Simulation summary

RuO2 [P42/mnm], F migration by the interstitial mechanism, at the highest saddle for diffusion in three dimensions, F next to 3 Ru and 4 O, host O displaced off the lattice sites | r²SCAN (remark: run without spin, though r2SCAN would give the crystal moments) | shortest F-Ru interatomic distance: 2.01 Å | shortest F-O interatomic distance: 2.24 Å | off-center displacement of F from the vacancy at the nearest ideal O site: 0.38 Å